Within hybrid DFT (HSE06), missing O atom near the interface of amorphous La2O3 with amorphous SiO2 (1.2 Å into the amorphous SiO2 from interface 1, total charge 0, reaction: Si-Si + HF → Si-F + H-Si) (remark: one path at one site in one model; may include a change elsewhere in the stack; not checked against measurements) is found to have a forward barrier of 1.60 eV.
Within r²SCAN+rVV10, an As DB (AsGaIn back-bonded) near Al2O3/In0.5Ga0.5As(001) with As termination (1.4 Å into the In0.5Ga0.5As from interface 2, the lower As-terminated (001) face of In0.5Ga0.5As against Al2O3, total charge 0, reaction: As-H + H′2 → As-H′ + HH′) (remark: one path at one site in one model; an end point may not be fully relaxed; more than one step, with one saddle converged; the path dips below its start; not checked against measurements) is found to have a forward barrier of 0.76 eV.
an O vacancy near the interface of amorphous Al2O3 on amorphous SiO2 (5.2 Å into the amorphous Al2O3 from interface 1, total charge 0, reaction: among the atoms of the O vacancy + H2, a step that breaks Al-O, Al-H, Al-H, Al-O, Al-H and Al-O and forms Al-O, Al-O, Al-O and Al-H) was studied in hybrid DFT (HSE06) (remark: one path at one site in one model; a more direct path may be much lower; not checked against measurements), where its forward barrier equals 0.58 eV.
a Si dangling bond with three O back-bonds near the nitrided SiO2/Si0.75Ge0.25(110) interface, with the Si0.75Ge0.25 strained to Si (6.1 Å into the amorphous SiO2 from interface 1, total charge +1, reaction: Si-H + H on an anion → bare Si + H2) was studied in DFT (r2SCAN) (remark: one path at one site in one model; the same calculation in HSE06 missed its lab check), where its forward barrier equals 0.47 eV, its reverse barrier equals 0.15 eV and its reaction energy (final less initial state) equals 0.31 eV.
threefold-coordinated Si atom bonded to two Si and one O, close to the HfSiO4/Si(001) interface (0.6 Å into the Si from interface 2, the lower (001) face of Si against HfSiO4, total charge 0, reaction: Si-H + HF → Si-F + H2) was studied in r²SCAN+rVV10 (remark: one path at one site in one model; an end point may not be fully relaxed; more than one step, with one saddle converged; HSE06 and r2SCAN have different tops; not checked against measurements), where its forward barrier equals 1.41 eV and its reverse barrier equals 2.19 eV.
an O vacancy near the interface of amorphous SiO2 on monolayer MoS2 (8.0 Å into the amorphous SiO2 from interface 1, total charge +1, reaction: Si-H-Si → Si-Si + H on a nearby anion) was studied in HSE06+D3(BJ) (remark: one path at one site in one model; may include a change elsewhere in the stack; not checked against measurements), where its forward barrier equals 2.42 eV.
Within hybrid DFT (HSE06), a near-interface Si dangling bond with two O and one Si back-bonds at SiO2 on Si(001) (model 2) (0.9 Å into the amorphous SiO2 from interface 1, total charge 0, reaction: Si-H + NH3 → Si-NH2 + H2) (remark: one path at one site in one model; not checked against measurements) is found to have a forward barrier of 1.32 eV, a reverse barrier of 0.80 eV and a reaction energy (final less initial state) of 0.51 eV.
Within DFT (r2SCAN), a threefold-coordinated C atom (Si_3≡C•) near the interface of SiO2 on polar 4H-SiC faces (0.8 Å into the 4H-SiC from interface 2, the C face, (000-1), of 4H-SiC against SiO2, total charge +1, reaction: among the atoms of C-H + H in a bond of the channel, a step that breaks C-H and Si-H and forms C-H and C-Si) (remark: one path at one site in one model; a more direct path may be much lower; the same calculation in HSE06 missed its lab check) is found to have a forward barrier of 0.85 eV.
Within HISS, an O vacancy near the interface of a SiO2 layer on the polar faces of GaN (6.1 Å into the amorphous SiO2 from interface 1, the Ga face, (0001), of GaN against SiO2, total charge 0, reaction: Si-Si + HF → Si-F + H-Si) (remark: one path at one site in one model; may include a change elsewhere in the stack; not checked against measurements) is found to have a forward barrier of 1.16 eV, a reverse barrier of 4.32 eV and a reaction energy (final less initial state) of -3.16 eV.
Within RPBE, an N dangling bond (backed by three Al) near the interface of Al2O3 on Al0.25Ga0.75N(0001) (1.1 Å into the Al0.25Ga0.75N from interface 2, the N face, (000-1), of Al0.25Ga0.75N against Al2O3, total charge 0, reaction: N-H → bare N + H on a nearby anion) (remark: one path at one site in one model; not checked against measurements) is found to have a forward barrier of 1.37 eV, a reverse barrier of 0.24 eV and a reaction energy (final less initial state) of 1.13 eV.
Within DFT (r2SCAN), a Si dangling bond (backed by two N and one O) near the interface of SiO2 on Si3N4 (0.7 Å into the amorphous Si3N4 from interface 2, total charge +1, reaction: Si-H → bare Si + H on a nearby anion) (remark: one path at one site in one model; the reactants have a lower arrangement; not checked against measurements) is found to have a forward barrier of 1.74 eV and a reaction energy (final less initial state) of -0.64 eV.
Within RPBE, a near-interface Ge dangling bond with two Si and one Ge back-bonds at SiO2 on strain-relaxed Si0.5Ge0.5(001) (1.4 Å into the Si0.5Ge0.5 from interface 1, total charge 0, reaction: Ge-H + H2O → Ge-OH + H2) (remark: one path at one site in one model; not checked against measurements) is found to have a forward barrier of 1.26 eV, a reverse barrier of 0.87 eV and a reaction energy (final less initial state) of 0.39 eV.
Within HISS, normal Si-O bond near the interface of a-Hf0.5Zr0.5O2 on a-SiO2 (1.5 Å into the amorphous SiO2 from interface 1, total charge 0, reaction: Si-O + H2 → Si-H + H-O) (remark: one path at one site in one model; not checked against measurements) is found to have a forward barrier of 0.86 eV, a reverse barrier of 1.17 eV and a reaction energy (final less initial state) of -0.31 eV.
an O vacancy near the interface of SiO2 on Si0.25Ge0.75(001) at its own lattice constant (1.4 Å into the amorphous SiO2 from interface 1, total charge 0, reaction: Si-Si + H2 → Si-H + H-Si) was studied in RPBE (remark: one path at one site in one model; the reactants have a lower arrangement; not checked against measurements), where its forward barrier equals 2.54 eV.
a Si dangling bond (backed by two Si and one Ge) near the interface of HfO2/SiO2 on Si0.75Ge0.25(001) strained to Si (0.4 Å into the Si0.75Ge0.25 from interface 1, the upper (001) face of Si0.75Ge0.25 against SiO2, total charge 0, reaction: Si• + NH3 → Si-NH2 + H) was studied in hybrid DFT (HSE06) (remark: one path at one site in one model; the bonds that change differ from those named; the released atom ends up bonded, not free; not checked against measurements), where its forward barrier equals 1.57 eV.
a non-defective Al-O bond near the Al2SiO5-on-GaN(0001) interface (1.4 Å into the amorphous Al2SiO5 from interface 1, the Ga face, (0001), of GaN against Al2SiO5, total charge 0, reaction: Al-O + H2 → Al-H + H-O) was studied in hybrid DFT (HSE06) (remark: one path at one site in one model; the bonds that change differ from those named; not checked against measurements), where its forward barrier equals 2.58 eV, its reverse barrier equals 0.62 eV and its reaction energy (final less initial state) equals 1.95 eV.
Within RPBE, an unsaturated bond on a Ga atom bonded to three N atoms, close to the interface of SiO2 on the polar faces of Al0.25Ga0.75N (0.6 Å into the Al0.25Ga0.75N from interface 1, the metal face, (0001), of Al0.25Ga0.75N against SiO2, total charge 0, reaction: among the atoms of Ga-H + HCl, a step that breaks Ga-O, Ga-H and Cl-H and forms Al-Cl and H-H) (remark: one path at one site in one model; a more direct path may be much lower; an end point may not be fully relaxed; may include a change elsewhere in the stack; the climb out of an intermediate well exceeds this barrier; more than one step, with one saddle converged; not checked against measurements) is found to have a forward barrier of 0.10 eV.
the oxygen vacancy (V_O) close to the interface of SnO(001) with amorphous Al2O3 (2.7 Å into the SnO from interface 1, total charge 0, reaction: the O vacancy + H2 → 2 H on its cations) was studied in HSE06+D3(BJ) (remark: one path at one site in one model; not checked against measurements), where its forward barrier equals 1.13 eV, its reverse barrier equals 0.94 eV and its reaction energy (final less initial state) equals 0.19 eV.
Within HISS, an O vacancy near the interface of amorphous HfO2 on amorphous SiO2 (0.6 Å into the amorphous HfO2 from interface 2, total charge +2, reaction: H in the O vacancy + H on a nearby anion → the vacancy + H2) (remark: one path at one site in one model; may include a change elsewhere in the stack; the reactants have a lower arrangement; not checked against measurements) is found to have a forward barrier of 1.48 eV.
Within RPBE, a near-interface Ge dangling bond backed by three Ge, SiO2 on Ge(001) (1.1 Å into the Ge from interface 2, total charge 0, reaction: Ge-H → bare Ge + H in a nearby bond) (remark: one path at one site in one model; not checked against measurements) is found to have a forward barrier of 1.57 eV.
a near-interface Ga dangling bond with three As back-bonds at HfO2/GaAs(110) (1.0 Å into the GaAs from interface 2, the lower (110) face of GaAs against HfO2, total charge 0, reaction: Ga• + H2O → Ga-OH + H) was studied in r²SCAN+rVV10 (remark: one path at one site in one model; the released atom ends up bonded, not free; the reactants have a lower arrangement; not checked against measurements), where its forward barrier equals 0.41 eV and its reaction energy (final less initial state) equals -0.44 eV.
Within RPBE, a Si dangling bond (backed by two Si and one O) near the interface of Al2O3 on Si(001) (0.6 Å into the Si from interface 2, the lower (001) face of Si against Al2O3, total charge 0, reaction: Si• + HF → Si-F + H) (remark: one path at one site in one model; the released atom ends up bonded, not free; an end point may not be fully relaxed; more than one step, with one saddle converged; the path dips below its start; not checked against measurements) is found to have a forward barrier of 0.96 eV.